Task: estimate the r2SCAN, against HSE06's band edges result for strontium in an interstitial position (Sr_i) in tetragonal Ca2Ge7O16 [P-4b2, tetragonal].
Answer: position of the defect's donor level below E_CBM 0.29 eV and min(E_T − E_V, E_C − E_T) for the deepest defect level 0.47 eV

Task: estimate the DFT (r2SCAN) result for tetragonal ZrV2N [P4/nmm, tetragonal].
Answer: bulk modulus B_0 184 GPa

Q: What does hybrid DFT (HSE06) give for orthorhombic NaSrSb [Pnma, orthorhombic]?
A: The computed electronic band gap is 1.74 eV.

Task: estimate the hybrid DFT (HSE06) result for tetragonal Ag2SiP2 [I-42d, tetragonal].
Answer: computed electronic band gap 0.80 eV